MgGa2SnN4 (space group I-42m), gap: HSE06, wavelength: 532, thickness: 500; r²SCAN with independent particles and HSE06's gap, at 532 nm; refractive index at 532 nm (for photon energies below the direct gap) 2.49; birefringence Δn at 532 nm for a photon energy below the direct gap 0.000